With RPBE, we obtain for Al2O3(11-20) surface in R-3 (4.8 Å film) (remark: doubtful: it includes the strain energy of another functional's geometry) a surface energy of 1.15 J/m². In the lab, Al2O3 (phase not stated) shows a mean surface energy of 0.905 J/m² (face).

Calculations on HfTiO4(100) surface in I-4m2 (3.9 Å film) with WC yield a surface energy of 0.78 J/m².

Calculations on NbMoN2(11-20) surface in P-6m2 (8.8 Å film) with DFT (PBE) (remark: doubtful: it includes the strain energy of another functional's geometry) yield a surface energy of 1.58 J/m².

With DFT (LDA), we obtain for AlCu(110) surface in P4/mmm (7.9 Å film) (remark: doubtful: it includes the strain energy of another functional's geometry) a surface energy of 1.70 J/m².

With MACE-MPA-0 (machine-learned potential), we obtain for Ru2Si(100) surface in Pnma (5.2 Å film) a surface energy of 2.28 J/m².

With CHGNet 0.3.0 (machine-learned potential), we obtain for WIrO4(100) surface in P-421m (4.6 Å film) a surface energy of 0.87 J/m².

Calculations on PtInGa(110) surface in F-43m (6.5 Å film) with revPBE (remark: doubtful: it includes the strain energy of another functional's geometry) yield a surface energy of 0.75 J/m².

With CHGNet 0.3.0 (machine-learned potential), we obtain for the (0001) surface of alpha-Ti in P63/mmc (11.3 Å film) a surface energy of 0.62 J/m². As measured, Ti (P63/mmc) has a mean surface energy of 1.7 J/m².

Calculations on TiSi(010) surface in Cmmm (6.3 Å film) with DFT (PBEsol) (remark: doubtful: it includes the strain energy of another functional's geometry) yield a surface energy of 1.35 J/m².

Calculations on the (11-20) surface of CuPt-ordered In2AsSb in R3m (8.9 Å film) with r2SCAN+D3(BJ) (remark: doubtful: it includes the strain energy of another functional's geometry) yield a surface energy of 0.56 J/m².

Calculations on Zn5S3Te2(100) surface in C2 (17.8 Å film) with DFT (PBE) (remark: doubtful: it includes the strain energy of another functional's geometry) yield a surface energy of 0.72 J/m².

Calculations on GeSiO4(010) surface in Pc (5.1 Å film) with DFT (PBEsol) yield a surface energy of 0.68 J/m².